- fluorite-type platinum dialuminide (111) (Fm-3m, cubic): PET-MAD, on structures that it relaxed and DFT didn't (remark: on (111), O next to Al, H to Pt) activation energy for H2O* dissociation (ML potential energies and geometries) 0.35 eV, transition-state energy E_TS for dissociative adsorption of H2O (ML force field for both relaxation and energies) -0.40 eV, E_ads(dissociated H2O, adjacent fragments, MLIP//MLIP) -1.15 eV